Computed values

formula; system; theory; remark; result
gaseous SnFBr3; name: tribromofluorotin; PBE0-D3(BJ)//ωB97X-D3(BJ); not checked against measurements; "IE_v 10.79 eV; adiabatic ionization potential 10.46 eV; E(neutral) − E(anion) with both at the neutral equilibrium geometry 1.60 eV; adiabatic electron affinity (AEA) 2.69 eV; vertical photodetachment energy of the anion 3.50 eV"
gaseous Sn(NH2)2; name: diamidotin; B2GP-PLYP-D3(BJ)//ωB97X-D3(BJ); "not checked against measurements; spin-contaminated"; IE_v 8.86 eV
gaseous Zn(MeCp); name: (methylcyclopentadienyl)zinc; r2SCAN-D4//ωB97X-D3(BJ); not checked against measurements; "IE_v 7.95 eV; adiabatic ionization potential 7.59 eV; E(neutral) − E(anion) with both at the neutral equilibrium geometry 1.18 eV; AEA (anion rearranges) 1.72 eV; anion VDE (rearranged anion structure) 2.51 eV"
gaseous Sn(NHMe)4; name: tetrakis(methylamido)tin; ωB97M-V//ωB97X-D3(BJ); not checked against measurements; "IE_v 8.26 eV; adiabatic ionization potential 7.54 eV; adiabatic electron affinity (AEA) 0.12 eV; vertical photodetachment energy of the anion 1.52 eV"
gaseous C3F3; name: trifluoropropargyl radical; B2GP-PLYP-D3(BJ)//ωB97X-D3(BJ); not checked against measurements; "IE_v 9.03 eV; E(neutral) − E(anion) with both at the neutral equilibrium geometry 1.14 eV"
gaseous Cr(acac); name: (acetylacetonato)chromium; B2GP-PLYP-D3(BJ)//ωB97X-D3(BJ); not checked against measurements; "IE_v 6.13 eV; adiabatic ionization potential 5.59 eV; E(neutral) − E(anion) with both at the neutral equilibrium geometry 0.22 eV; adiabatic electron affinity (AEA) 0.45 eV; vertical photodetachment energy of the anion 0.68 eV"
gaseous Zn(allyl)Me; name: (allyl)(methyl)zinc; CCSD(T)//ωB97X-D3(BJ); not checked against measurements; "IE_v 8.46 eV; adiabatic ionization potential 7.93 eV"
gaseous MoCl2Br2; name: dibromodichloromolybdenum; r2SCAN-D4//ωB97X-D3(BJ); not checked against measurements; "IE_v 8.44 eV; adiabatic ionization potential 8.40 eV; E(neutral) − E(anion) with both at the neutral equilibrium geometry 1.83 eV; adiabatic electron affinity (AEA) 2.59 eV; vertical photodetachment energy of the anion 3.18 eV"
gaseous As(OEt)3; name: triethoxyarsine; PBE0-D3(BJ)//ωB97X-D3(BJ); not checked against measurements; "IE_v 9.12 eV; adiabatic ionization potential 8.52 eV"
gaseous AgCl(NH3); name: amminechlorosilver; ωB97M-V//ωB97X-D3(BJ); not checked against measurements; "IE_v 9.17 eV; adiabatic ionization potential 9.14 eV; E(neutral) − E(anion) with both at the neutral equilibrium geometry 0.30 eV; adiabatic EA with the anion optimized to a complex of weakly interacting fragments 0.47 eV; vertical electron detachment energy of the weakly bound anionic fragment complex 1.71 eV"
gaseous Zr(iPr)(OMe)3; name: isopropyltrimethoxozirconium; r2SCAN-D4//ωB97X-D3(BJ); not checked against measurements; "IE_v 7.54 eV; adiabatic ionization potential 6.82 eV"
gaseous NbF5; name: niobium pentafluoride; B2GP-PLYP-D3(BJ)//ωB97X-D3(BJ); not checked against measurements; "IE_v 15.28 eV; adiabatic ionization potential 13.23 eV; E(neutral) − E(anion) with both at the neutral equilibrium geometry 1.11 eV; adiabatic electron affinity (AEA) 1.85 eV; vertical photodetachment energy of the anion 2.49 eV"
gaseous SiCl3(StBu); name: (tert-butanethiolato)trichlorosilane; B2GP-PLYP-D3(BJ)//ωB97X-D3(BJ); not checked against measurements; "IE_v 9.38 eV; adiabatic ionization potential 8.96 eV; adiabatic EA with the anion optimized to a complex of weakly interacting fragments 1.08 eV; vertical electron detachment energy of the weakly bound anionic fragment complex 3.63 eV"
gaseous AlCl(NiPr2); name: chloro(diisopropylamido)aluminium; B2GP-PLYP-D3(BJ)//ωB97X-D3(BJ); not checked against measurements; "IE_v 7.73 eV; adiabatic ionization potential 6.22 eV; E(neutral) − E(anion) with both at the neutral equilibrium geometry 1.13 eV; adiabatic electron affinity (AEA) 1.63 eV; vertical photodetachment energy of the anion 2.08 eV"
gaseous GaMe(NH2); name: amido(methyl)gallium; PBE0-D3(BJ)//ωB97X-D3(BJ); not checked against measurements; "IE_v 7.50 eV; adiabatic ionization potential 6.27 eV; E(neutral) − E(anion) with both at the neutral equilibrium geometry 0.67 eV; adiabatic electron affinity (AEA) 1.07 eV; vertical photodetachment energy of the anion 1.36 eV"
gaseous SnH(OMe)3; name: hydridotrimethoxotin; PBE0-D3(BJ)//ωB97X-D3(BJ); not checked against measurements; "IE_v 9.53 eV; adiabatic ionization potential 9.02 eV; adiabatic electron affinity (AEA) 0.76 eV; vertical photodetachment energy of the anion 2.30 eV"
gaseous TiCl(OH)2; name: chlorodihydroxotitanium; CCSD(T)//ωB97X-D3(BJ); "not checked against measurements; a large triples correction"; IE_v 8.20 eV
gaseous TeH(vinyl); name: hydrido(vinyl)tellurium; B2GP-PLYP-D3(BJ)//ωB97X-D3(BJ); not checked against measurements; "IE_v 8.27 eV; adiabatic ionization potential 8.13 eV"
gaseous ZnEt2(PMe3); name: diethyl(trimethylphosphine)zinc; PBE0-D3(BJ)//ωB97X-D3(BJ); not checked against measurements; "IE_v 7.43 eV; adiabatic ionization potential 6.54 eV"
gaseous FeCpH(CO); name: carbonyl(cyclopentadienyl)hydridoiron; PBE0-D3(BJ)//ωB97X-D3(BJ); not checked against measurements; "IE_v 7.73 eV; adiabatic ionization energy (rearranged cation) 6.87 eV; E(neutral) − E(anion) with both at the neutral equilibrium geometry 0.76 eV; adiabatic electron affinity (AEA) 1.00 eV; vertical photodetachment energy of the anion 1.09 eV"
gaseous YHCl2; name: dichlorohydridoyttrium; CCSD(T)//ωB97X-D3(BJ); not checked against measurements; "IE_v 10.18 eV; adiabatic ionization potential 9.49 eV; E(neutral) − E(anion) with both at the neutral equilibrium geometry 1.12 eV; adiabatic electron affinity (AEA) 1.32 eV; vertical photodetachment energy of the anion 1.47 eV"
gaseous ZnEt(NHMe); name: ethyl(methylamido)zinc; r2SCAN-D4//ωB97X-D3(BJ); not checked against measurements; "IE_v 7.79 eV; adiabatic ionization potential 7.59 eV"
gaseous V(OMe)3; name: trimethoxovanadium; ωB97M-V//ωB97X-D3(BJ); not checked against measurements; "IE_v 7.60 eV; adiabatic ionization potential 6.75 eV; adiabatic electron affinity (AEA) 0.80 eV; vertical photodetachment energy of the anion 1.59 eV"
gaseous AgCp; name: (cyclopentadienyl)silver; PBE0-D3(BJ)//ωB97X-D3(BJ); not checked against measurements; "IE_v 7.41 eV; adiabatic ionization potential 7.13 eV; E(neutral) − E(anion) with both at the neutral equilibrium geometry 1.14 eV; adiabatic electron affinity (AEA) 1.27 eV; vertical photodetachment energy of the anion 1.49 eV"
gaseous SiEtCl2; name: dichloro(ethyl)silicon; B2GP-PLYP-D3(BJ)//ωB97X-D3(BJ); not checked against measurements; "IE_v 8.27 eV; adiabatic ionization potential 7.12 eV; E(neutral) − E(anion) with both at the neutral equilibrium geometry 1.21 eV; vertical photodetachment energy of the anion 2.83 eV"
gaseous AlCl2(NEt2); name: dichloro(diethylamido)aluminium; PBE0-D3(BJ)//ωB97X-D3(BJ); -; IE_v 8.47 eV
gaseous Co(CO)2(NO)(OH2); name: aquadicarbonyl(nitrosyl)cobalt; ωB97M-V//ωB97X-D3(BJ); "not checked against measurements; spin-contaminated"; "IE_v 7.88 eV; adiabatic ionization potential 6.70 eV; adiabatic EA with the anion optimized to a complex of weakly interacting fragments 1.38 eV; vertical electron detachment energy of the weakly bound anionic fragment complex 2.37 eV"
gaseous ReF5; name: rhenium pentafluoride; CCSD(T)//ωB97X-D3(BJ); "not checked against measurements; a large triples correction"; IE_v 10.70 eV
gaseous GeHCl; name: chlorogermylene; PBE0-D3(BJ)//ωB97X-D3(BJ); -; IE_v 9.53 eV
gaseous TaI; name: tantalum monoiodide; r2SCAN-D4//ωB97X-D3(BJ); "not checked against measurements; a ground state's spin is unsure"; "IE_v 7.00 eV; adiabatic ionization potential 6.95 eV"
gaseous CoOF2; name: difluorooxocobalt; CCSD(T)//ωB97X-D3(BJ); not checked against measurements; "IE_v 12.47 eV; E(neutral) − E(anion) with both at the neutral equilibrium geometry 3.28 eV; adiabatic electron affinity (AEA) 4.16 eV; vertical photodetachment energy of the anion 4.88 eV"
gaseous C2F5CH=CH2; name: 3,3,4,4,4-pentafluoro-1-butene; r2SCAN-D4//ωB97X-D3(BJ); this method's mean absolute error is over its lab check's limit; IE_v 11.01 eV